Simulation summary

Crystal & System & Method & Remark & Adhesion energy between the two layers [J/m²] \\
\hline
tin disulfide & freestanding sheet, 180°-twisted bilayer with S directly above non-interfacial S & PBE+D3(BJ) & - & 0.301 \\
Sb$_2$Se$_2$Te & freestanding sheet, double layer, interlayer rotation 180°, Se at the Te top site & PBE+D3(BJ) & - & 0.240 \\
zirconium disulfide & freestanding sheet, bilayer, parallel stacking, S over S & optB88-vdW & - & 0.270 \\
bismuth telluride & freestanding sheet, 180°-twisted bilayer with Te directly above non-interfacial Te & PBE+D3(BJ) & - & 0.415 \\
tungsten ditelluride & freestanding sheet, bilayer, parallel stacking, Te over W & rev-vdW-DF2 & doubtful & 0.310 \\
ordered In$_{0.5}$Ga$_{0.5}$S$_{0.5}$Te$_{0.5}$ & freestanding sheet, 180°-twisted bilayer with S in the hollow position & PBE+D3(BJ) & - & 0.303 \\
WS2 & sheet, two layers, turned 180°, S over a hollow & PBE+D3(BJ) & - & 0.490 \\
InSbSe$_2$Te & freestanding sheet, bilayer, parallel stacking, Te over In & PET-OMat-S+D3(BJ) (machine-learned potential) & - & 0.381 \\
bismuth selenide & freestanding sheet, bilayer, one layer rotated by 180°, Se directly above Se & SevenNet-l3i5+D3(BJ) (machine-learned potential) & - & 0.203 \\
GeBi2SeTe3 & sheet, two layers, parallel, Se over Bi & r²SCAN+rVV10 & doubtful: it includes the strain energy of another functional's geometry & 0.247 \\
hafnium diselenide & freestanding sheet, 180°-twisted bilayer with Se in the hollow position & PBE+D3(BJ) & - & 0.431 \\
zirconium nitride bromide & freestanding sheet, double layer, interlayer rotation 180°, Br at the N top site & PET-OMat-S+D3(BJ) (machine-learned potential) & - & 0.307 \\